compound & case & functional & remark & mean cation q$_{Bader}$ (cation layer 7 from the higher-E$_{vac}$ face) [e] & mean cation q$_{Bader}$ (cation layer 8 from the higher-E$_{vac}$ face) [e] & mean cation q$_{Bader}$ (cation layer 9 from the higher-E$_{vac}$ face) [e] & mean cation q$_{Bader}$ (cation layer 10 from the higher-E$_{vac}$ face) [e] \\
\hline
a free-standing (001) film of 10 cation layers cut from rutile (P42/mnm) TiO2 & 2×2 cell, with 2 × (3 O replaced by 2 N) on each face per 84 Å² cell & r²SCAN+rVV10 & not checked against measurements & 2.35 & 2.32 & 2.24 & 2.08 \\